RPBE predicts that a single Bi adatom on Cu(110) (remark: the same calculation in r2SCAN+rVV10 missed its lab check on metal adatoms) has an E_ad, free-atom reference (negative for exothermic adsorption) of -3.028 eV.
DFT-PBEsol gives an isolated H atom adsorbed on the basal plane of single-layer 1T-PtS2 (remark: not checked against measurements) an E_ad, free-atom reference (negative for exothermic adsorption) of -1.502 eV.